DFT results

When Cr2NiPd9 (P4/mmm, no. 123) is calculated with r²SCAN, the enthalpy of formation is -0.09 eV per atom.
We ran r²SCAN on Mg3ZrNi8 (P3m1, no. 156) and found that its enthalpy of formation is -0.26 eV per atom.
When Tl3Sc2CrTe6 (C2/m) is calculated with r2SCAN+rVV10, the enthalpy of formation is -0.84 eV per atom.
We ran r²SCAN on V5Fe5Si6 (Amm2, no. 38) and found that its enthalpy of formation is -0.41 eV per atom.
When BaPt2InSn (P4/nmm, no. 129) is calculated with r²SCAN, the enthalpy of formation is -0.82 eV per atom.
We ran r²SCAN on Sr6Au2N (P21/c, no. 14) and found that its enthalpy of formation is -0.61 eV per atom.
When CaAu10Sn (Pmmm, no. 47) is calculated with r²SCAN, the enthalpy of formation is -0.17 eV per atom.
We ran r²SCAN on YScZn4 (P6/mmm) and found that its enthalpy of formation is -0.44 eV per atom.
We ran r²SCAN on LaMn9Si4 (I4/mcm, no. 140) and found that its enthalpy of formation is -0.35 eV per atom.
We ran r²SCAN on Sr2Ir4Sn3Sb (P-4m2, no. 115) and found that its enthalpy of formation is -0.54 eV per atom.
We ran r²SCAN on Y3Ni7Ge4 (C2/m, no. 12) and found that its enthalpy of formation is -0.60 eV per atom.
When CaFeZnP (P4/nmm, no. 129) is calculated with r²SCAN, the enthalpy of formation is -0.54 eV per atom.
We ran r²SCAN on Ca4La2As3O2 (I4/mmm, no. 139) and found that its enthalpy of formation is -2.14 eV per atom.
We ran r²SCAN on Li2PuCl6 (P42/mnm, no. 136) and found that its enthalpy of formation is -2.08 eV per atom.
When PdP2 (Pa-3) is calculated with r²SCAN, the enthalpy of formation is -0.44 eV per atom.
When RhSnSb (P21/c, no. 14) is calculated with r²SCAN, the enthalpy of formation is -0.39 eV per atom.